{"formula": "non-crystalline HfO₂ layer over a non-crystalline InGaZn₄O₇ underlayer", "case": "O atom (bonded to 1 H at 0.97 Å, 1 Zn at 1.96 Å and 1 Hf at 2.18 Å; bonded to the added H; 0.7 Å into the amorphous InGaZn4O7 from the interface) at an O vacancy with added 2 H (charge +4; 2.0 Å into the amorphous InGaZn4O7 from the interface) in a stack", "xc": "HSE06", "remark": "one small model of the interface; includes a wider rearrangement of the stack; the passivant doesn't stay bonded at the defect", "ground-state intrinsic atomic orbital (IAO) charge on the oxygen atom [e]": -0.95}
{"formula": "SiO₂/Si(001)", "case": "O atom (bonded to 1 H at 1.00 Å and 1 Si at 1.59 Å with an angle of 117°; 3.3 Å from the defect's centre; 4.0 Å into the amorphous SiO2 from the interface) at a Si dangling bond (backed by three O) with added S (charge -1; 2.9 Å into the amorphous SiO2 from the interface) in a stack", "xc": "HSE06", "remark": "one small model of the interface", "ground-state intrinsic atomic orbital (IAO) charge on the oxygen atom [e]": -0.87}
{"formula": "layer of (100)-oriented o-Hf₀.₅Zr₀.₅O₂ with an amorphous SiO₂ underlayer", "case": "O atom (bonded to 1 Si at 1.64 Å, 1 Hf at 2.16 Å and 1 Zr at 2.20 Å; 3.1 Å from the defect's centre; 0.1 Å into the orthorhombic Hf0.5Zr0.5O2 from the interface) at an O vacancy with added 2 H (charge +2; at the interface) in a stack", "xc": "HSE06", "remark": "one small model of the interface; the alloy is an ordered stand-in", "ground-state intrinsic atomic orbital (IAO) charge on the oxygen atom [e]": -0.84}
{"formula": "non-crystalline ZrO₂ layer over a non-crystalline Al₂O₃ underlayer", "case": "O atom (bonded to 3 Zr at 2.06 to 2.15 Å; 2.4 Å from the defect's centre; 1.2 Å into the amorphous ZrO2 from the interface) at an O vacancy (charge 0; 0.9 Å into the amorphous Al2O3 from the interface) in a stack", "xc": "HSE06", "remark": "one small model of the interface; includes a wider rearrangement of the stack", "ground-state intrinsic atomic orbital (IAO) charge on the oxygen atom [e]": -0.77}
{"formula": "Al₂O₃ layer on the 4H-SiC(0001) surface", "case": "O atom (bonded to 2 Al at 1.74 to 1.79 Å with an angle of 116°; 3.2 Å from the defect's centre; 3.1 Å into the amorphous Al2O3 from the interface at the Si face (0001) of 4H-SiC) at an O vacancy (charge 0; 2.9 Å into the amorphous Al2O3 from the interface at the Si face (0001) of 4H-SiC) in a stack", "xc": "HSE06", "remark": "one small model of the interface", "ground-state intrinsic atomic orbital (IAO) charge on the oxygen atom [e]": -0.91}
{"formula": "HfO2/SiO2 on Si(001)", "case": "O atom (bonded to 2 Si at 1.64 to 1.65 Å with an angle of 144°; 3.6 Å from the defect's centre; 2.4 Å into the amorphous SiO2 from the Si/SiO2 interface at the channel's lower face) at an O vacancy (charge 0; 0.2 Å into the Si from the Si/SiO2 interface at the channel's lower face) in a stack", "xc": "HSE06", "remark": "one small model of the interface", "ground-state intrinsic atomic orbital (IAO) charge on the oxygen atom [e]": -0.92}
{"formula": "non-crystalline Al₂O₃ layer over a non-crystalline InGa₃Zn₂O₈ underlayer", "case": "added O atom (bonded to 1 Ga at 1.90 Å, 1 Zn at 2.04 Å and 2 In at 2.25 to 2.29 Å; 6.5 Å into the amorphous InGa3Zn2O8 from the interface) at interstitial O (charge -2; 6.5 Å into the amorphous InGa3Zn2O8 from the interface) in a stack", "xc": "HSE06", "remark": "one small model of the interface; includes a wider rearrangement of the stack; atoms move off their sites", "ground-state intrinsic atomic orbital (IAO) charge on the oxygen atom [e]": -0.91}
{"formula": "Si₄O₅N₂/Si(001)", "case": "O atom (bonded to 2 Si at 1.66 Å with an angle of 175°; 1.5 Å from the defect's centre; 2.6 Å into the amorphous Si4O5N2 from the interface) at an O vacancy with added F (charge -1; 2.1 Å into the amorphous Si4O5N2 from the interface) in a stack", "xc": "HSE06", "remark": "one small model of the interface", "ground-state intrinsic atomic orbital (IAO) charge on the oxygen atom [e]": -0.89}
{"formula": "HfO₂/Si(001)", "case": "O atom (bonded to 3 Hf at 1.96 to 2.20 Å; 4.5 Å from the defect's centre; 2.2 Å into the amorphous HfO2 from the interface) at an O vacancy (charge 0; 2.7 Å into the amorphous HfO2 from the interface) in a stack", "xc": "HSE06", "remark": "one small model of the interface", "ground-state intrinsic atomic orbital (IAO) charge on the oxygen atom [e]": -0.72}
{"formula": "amorphous SiO2 on amorphous InGaZnO4", "case": "O atom (bonded to 1 O at 1.45 Å and 2 Zn at 1.99 to 2.04 Å; bonded to the added O; 2.5 Å into the amorphous InGaZnO4 from the interface) at interstitial O (charge 0; 1.7 Å into the amorphous InGaZnO4 from the interface) in a stack", "xc": "HSE06", "remark": "one small model of the interface", "ground-state intrinsic atomic orbital (IAO) charge on the oxygen atom [e]": -0.71}
{"formula": "monoclinic HfO2(001) on amorphous SiO2", "case": "O atom (bonded to 3 Hf at 2.02 to 2.07 Å; 2.3 Å from the defect's centre; 6.0 Å into the monoclinic HfO2 from the interface) at interstitial H (charge -1; 4.5 Å into the monoclinic HfO2 from the interface) in a stack", "xc": "HSE06", "remark": "one small model of the interface", "ground-state intrinsic atomic orbital (IAO) charge on the oxygen atom [e]": -0.71}
{"formula": "amorphous SiO₂ film on a β-Ga₂O₃(001) substrate", "case": "O atom (bonded to 2 Si at 1.61 to 1.62 Å with an angle of 136°; 6.1 Å into the amorphous SiO2 from the interface) in a stack", "xc": "HSE06", "remark": "one small model of the interface", "ground-state intrinsic atomic orbital (IAO) charge on the oxygen atom [e]": -0.91}